formula & symmetry & functional & volume [Å³/atom] \\
\hline
AlY$_4$Si$_3$ & Pmm2 & r2SCAN meta-GGA & 22.6 \\
Rb2K3PuO6 & C2/m & r2SCAN meta-GGA & 19.1 \\
PrLi$_3$P$_2$ & P-3m1 & r2SCAN meta-GGA & 17.4 \\
Ag$_3$Ti$_2$ & P4/nmm & r2SCAN meta-GGA & 16.9 \\
Cu$_2$SrBa & P-6m2 & r2SCAN+rVV10 & 32.6 \\
KZn2Cl5 & P21/m & r2SCAN+rVV10 & 29.1 \\
Ir$_2$Sr$_3$Ba$_5$ & Ibam & r2SCAN meta-GGA & 49.7 \\
Bi$_4$Au$_3$Y$_3$ & I-43d & r2SCAN+rVV10 & 25.5 \\
Y$_2$GeCl$_2$ & R-3m & r2SCAN+rVV10 & 26.3 \\
Ca3Zn2 & P42/mnm & r2SCAN meta-GGA & 27.7 \\
Ga$_2$CaTe$_4$ & I-4 & r2SCAN+rVV10 & 32.8 \\
Pt$_3$NiLa$_2$Ge$_4$ & P-4m2 & r2SCAN meta-GGA & 19.0 \\